MgO, (110)-cut slab, thickness ~12 Å, Zn replacing the outermost Mg atoms by TPSS -> E$_{vac}$ − E$_{CBM}$ 4.20 eV
trigonal InGaSb$_2$ in P3m1, neutral vacancy on the Sb sublattice (site 1 of 6), 36-atom host supercell, chemical potentials taken from the elemental phases by MACE-MPA-0 (machine-learned potential) -> defect formation enthalpy ΔH$_f$ 1.79 eV
rhombohedral In$_2$NSb(11$\bar{2}$0) surface in R3m, 7.8 Å thick by RPBE (remark: doubtful) -> density of states N(E) averaged over approximately E$_F$ ± 0.2 eV 0.141 states/eV per atom
trigonal CdGeN$_2$ in P3m1 by DFT (PBEsol) -> formation energy from the elements 0.22 eV atom⁻¹
Ga2Al2P3As in Cm by r²SCAN+rVV10 (remark: doubtful: it includes the strain energy of another functional's geometry) -> formation energy from the elements -0.59 eV atom⁻¹
rhombohedral Cu$_3$TeS$_3$Cl in R3m, Se substitutional on Cl, 1/4 substitution by DFT (PBEsol) -> energy of substitution 1.44 eV
RuNi in P4/mmm, (101) surface, 10.6 Å film by DFT (PBE) -> ⟨d$_{NN}$⟩ 2.526 Å, height difference between the highest and lowest nuclei in the film 8.417 Å, separation of the closest pair of atoms 2.472 Å
rhombohedral CuCrSe$_2$(11$\bar{2}$0) surface in R3m, 7.4 Å thick by DFT (PBEsol) -> E$_{surf}$ 0.57 J m⁻²
trigonal Pb$_2$SnSe$_3$(11$\bar{2}$0) surface in P$\bar{3}$m1, 8.5 Å thick by HSE06 hybrid DFT -> E$_{vac}$ − E$_{CBM}$ 3.51 eV
delafossite CuRhO$_2$(10$\bar{1}$0) surface in R$\bar{3}$m, 3.5 Å thick by PET-OMAD-S (machine-learned potential) -> E$_{surf}$ 1.20 J m⁻²
rhombohedral Tl$_3$AsSe$_3$(11$\bar{2}$0) surface in R3m, 14.7 Å thick by DFT (PBEsol) -> ⟨d$_{NN}$⟩ 2.676 Å, height difference between the highest and lowest nuclei in the film 13.52 Å, separation of the closest pair of atoms 2.379 Å
hexagonal Ca$_3$Ag$_3$P$_2$As in P$\bar{6}$2m by PBEsol+D3(BJ) (remark: doubtful: it includes the strain energy of another functional's geometry) -> formation energy from the elements -0.85 eV atom⁻¹